DFT results

compound & symmetry & case & theory & compression modulus [GPa] \\
\hline
Ti2Au2AlGa & P-4m2 & - & HSEsol+SOC & 145 \\
SrPbTeO6 & P312 & on the lattice of SrSnTeO6 & r2SCAN & 114 \\
Ti$_{5}$Se$_{4}$ & I4/m & - & SevenNet-l3i5 (machine-learned potential) & 82 \\
NbTa$_{2}$W$_{8}$ & C2/m & - & PBEsol & 288 \\
Fe3IrSi4 & R3 & - & PET-OMat-S (machine-learned potential) & 201 \\
NbRuCu$_{4}$ & F$\bar{4}$3m & - & r2SCAN & 212 \\
Mn3GeN2 & P63/mmc & - & MACE-MPA-0 (machine-learned potential) & 75 \\
SrPdPt$_{2}$O$_{6}$ & Cmmm & - & r2SCAN & 195 \\
Ca$_{2}$PtZn$_{2}$ & Immm & - & PET-OMat-S (machine-learned potential) & 54 \\
Pb$_{4}$BiSbBr$_{2}$ & Imma & - & SevenNet-l3i5 (machine-learned potential) & 26 \\
Fe$_{7}$Co & R$\bar{3}$m & - & SevenNet-0 (machine-learned potential) & 93 \\
La$_{3}$Cd$_{2}$Sn$_{4}$ & C2/m & - & r2SCAN & 54 \\
MgPd5Al2 & I4/mmm & - & PET-MAD-S 1.6 (machine-learned potential) & 124 \\
RbRuS$_{2}$ & C2/c & - & PET-OMat-S (machine-learned potential) & 22 \\
Zr$_{3}$NbN & Pm$\bar{3}$m & - & PET-OMat-S (machine-learned potential) & 153 \\
Mg2Cd3Te5 & I-4m2 & - & r2SCAN & 39 \\